DFT results

## orthorhombic Ta$_5$Ru$_6$Ge (space group #71)
DFT (r2SCAN) results
mean Bader charge (Ta): 1.21 e
mean Bader charge (Ru): -1.02 e
mean Bader charge (Ge): 0.06 e